Simulation summary

Task: estimate the HSE06 on r2SCAN geometries result for a Ga atom (with a share of the trapped electrons; neighbours O at 1.84, 1.85 and 1.98 Å; nearest metal Ga at 2.51 Å; 1.45 Å from the defect) at an O vacancy (charge 0; the missing O was bonded to 2 Ga and 2 Zn; nearest metals Ga at 1.4 Å, Ga at 1.6 Å, Zn at 2.3 Å, Zn at 2.8 Å and Zn at 2.9 Å) in Ga-Zn-O in the amorphous phase (Ga:Zn at. ratio 1:1) (remark: such values missed their lab check; a learned potential made the glass).
Answer: quadrupole coupling C_Q of ⁷¹Ga 20.4 MHz and field-gradient asymmetry η 0.59